Calculated properties

Q: What does vdW-DF2 give for Al4Au4LaSc2Y (C2/m, #12)?
A: The volume is 22 Å³/atom.